We ran HSE06 on r2SCAN geometries on an O atom (bonded to 2 In, 1 Ga and 1 Zn; 3.32 Å from the defect) at an O vacancy (charge +2; the missing O was bonded to 1 In, 2 Ga and 1 Zn; nearest metals In at 2.3 Å, Ga at 2.3 Å, Ga at 2.4 Å, Zn at 2.9 Å and Ga at 3.0 Å) in amorphous 3:2:1 indium-gallium-zinc oxide (remark: such values missed their lab check; a learned potential made the glass) and found that its ¹⁷O NMR quadrupolar coupling parameter C_Q is -2.88 MHz.
When the reaction O-AlMeCl* + H2 → O-AlHCl* + CH4 (co-reactant's ligand exchange; following O-H* + AlMe2Cl → O-AlMeCl* + CH4; the grafted Al is bonded to one O and one OH of the surface) on α-cristobalite SiO$_2$(101) with a single-silanol density of 4.9 nm⁻² (simulation box cross-sectional area: 1.63 nm2) is calculated with r2SCAN+rVV10, the highest occupied level of the slab relative to the vacuum level after the reaction and removal of any gaseous product is -7.81 eV, the slab LUMO energy relative to vacuum after the reaction step (any gaseous product removed) is -1.87 eV and the Δμ$_z$ per cell (z outward, surface after the step minus surface before, any gaseous product removed) is -0.08 e Å.
We ran r2SCAN+rVV10 on the reaction SiH3(NiPr2) → SiH3* + NiPr2* (dissociative adsorption) on bare TiN(100) (1.16 nm² cell) (remark: this method missed its lab check on barriers; its electronic state is in doubt) and found that its activation energy with respect to the adsorbed reactant is 1.35 eV, its ΔE‡ measured from the infinitely separated reactants is -0.34 eV, its backward reaction barrier is 0.01 eV and its energetic span δE, max(E$_j$ − E$_i$) with state j after state i is 1.35 eV.
When C$_2$H$_5$(a) → CH$_3$CH(a) + H(a) on the Al-terminated (100) face of NiAl is calculated with r2SCAN+rVV10//rev-vdW-DF2 (remark: the same calculation in rev-vdW-DF2 missed its lab check), the forward activation barrier from the adsorbed reactant is 1.34 eV.